DFT results

1. YZn2Al2 [Fmmm]: MACE-MPA-0 (machine-learned potential) volume 18.6 Å³ per atom